## hexagonal PbZnSSe [#187], cell parameters taken from SnZnSSe
DFT (PBE) results
calculated energy gap: 0.83 eV

## hexagonal HfMoN2 [#187]
DFT (PBE) results
density of states within about 0.2 eV of the Fermi energy: 0.443 states/eV per atom
Fermi velocity averaged over the Fermi surface: 4.558 10⁵ m/s

## fluorite CdF2 [#225], at p = 4 GPa
r2SCAN meta-GGA results
unit-cell edge length a: 5.346 Å
density ρ: 6.540 g/cc
⟨d_NN⟩: 2.315 Å
shortest Cd nearest-neighbour distance: 2.315 Å
longest Cd–X distance (X = first-shell neighbor): 2.315 Å
relative volume change: -3.178 %
lab value: CdF2 (Fm-3m) at ambient pressure: density 6.33 g/cm³ (298 K); CdF2 (cF12, Fm-3m) at ambient pressure: a = 5.39 Å

## trigonal Ga2NAs [#156]
DFT (PBEsol) results
density ρ: 5.699 g/cc
⟨d_NN⟩: 2.090 Å
unit-cell edge length a: 3.571 Å
cell length c: 6.025 Å
⟨d⟩ from the As site to its 4 NNs: 2.372 Å